Computed values

r2SCAN gives Ta (Fm-3m) a density of states within about 0.2 eV of the Fermi level of 1.107 states/eV per atom and a mean Fermi velocity of 5.854 10⁵ m/s. mBEEF gives Ca4RhAg3 (R-3m) a density of states within about 0.2 eV of the Fermi level of 0.452 states/eV per atom. PBEsol gives orthorhombic CoFe2 (Cmcm, no. 63) (remark: doubtful) a density of states within about 0.2 eV of the Fermi level of 1.252 states/eV per atom, a spin polarisation near the Fermi level of -2.90 %, a shear modulus (Hill average) of 156.3 GPa, a Young's modulus (Hill average) of 396.5 GPa, a largest spin moment on one atom of 1.638 μB and a Poisson's ratio (Hill average) of 0.268. TM predicts that rhombohedral TaV2N3 (R32, no. 155) has a density of states within about 0.2 eV of the Fermi level of 0.083 states/eV per atom.